At the DFT (r2SCAN) level, W at the Σ11 (113)[1-10] symmetric tilt grain boundary of fcc Cu (one solute atom per 0.85 nm²) (remark: only its sign was checked against measurements) shows a Rice-Wang change in the work of separation per solute atom (negative if embrittling) (solute at its most stable site on either fracture surface) of -0.07 eV and a change in the work of separation per area (solute at its most stable site on either fracture surface) of -0.01 J/m².
According to DFT (r2SCAN), Cu at the Σ13 (31-40) symmetric tilt grain boundary about [0001] in hcp Ru (one solute atom per 0.83 nm²) (remark: only its sign was checked against measurements; the host has moments that may be an artifact) has a Rice-Wang change in the work of separation per solute atom (negative if embrittling) (solute at its most stable site on either fracture surface) of -0.81 eV and a change in the work of separation per area (solute at its most stable site on either fracture surface) of -0.16 J/m².
At the RPBE level, Ta at the Σ17 (530)[001] symmetric tilt grain boundary in bcc Mo (one solute atom per 0.87 nm²) (remark: only its sign in r2SCAN was checked against measurements) shows a Rice-Wang change in the work of separation per solute atom (negative if embrittling) (solute left where the cleavage finds it) of 0.16 eV.
At the DFT-PBEsol level, Si-site Al at the symmetric tilt grain boundary with (103) boundary plane and [010] tilt axis in C11b WSi2 (one solute atom per 1.00 nm²) (remark: not checked against measurements) shows a Rice-Wang change in the work of separation per solute atom (negative if embrittling) (solute at its most stable site on either fracture surface) of 0.35 eV.
At the RPBE level, Sn segregant at the coincidence interface between Cu(111) and β-Si3N4(0001) (one solute atom per 0.50 nm², matched at 9:1 surface cells, rotated by 0°, Si3N4 strained by -0.3% and -0.3%) (remark: the same calculation in r2SCAN missed its lab check; an idealized interface, with no sites tried inside the Si3N4; the conductor would break within itself first; the fracture surfaces are metastable; includes a transfer of charge that parted faces wouldn't have) shows a Rice-Wang change in the work of separation per solute atom (negative if embrittling) (solute on the Si3N4 fracture surface) of -0.52 eV.